DFT results

[HSE03] K₃Mo₂O₇I (No. 194), on the lattice of K3Mo2O7Br: theoretical lowest direct bandgap = 3.655 eV